Computed values

According to r2SCAN, 189Os Mössbauer spectroscopy of CeOsSi in P4/nmm has an isomer shift against a source of ¹⁸⁹Ir (Os) of -0.18 mm/s, a quadrupole coupling (Os) of 7.20 mm/s, a field gradient Vzz (Os) of 10.1 ×10²¹ V/m² and a field gradient's asymmetry (Os) of 0.00. At the r2SCAN level, the 189Os Mössbauer spectrum of Hg2Os2O7 in Fd-3m shows an isomer shift against a source of ¹⁸⁹Ir (Os) of 0.07 mm/s, a quadrupole coupling (Os) of -3.58 mm/s, a field gradient Vzz (Os) of -5.03 ×10²¹ V/m² and a field gradient's asymmetry (Os) of 0.52. At the r2SCAN level, 189Os Mössbauer spectroscopy of Zr2OsPtBi2 in I-42d shows an isomer shift against a source of ¹⁸⁹Ir (Os) of 0.15 mm/s, a quadrupole coupling (Os) of 0.67 mm/s, a field gradient Vzz (Os) of 0.95 ×10²¹ V/m² and a field gradient's asymmetry (Os) of 0.00.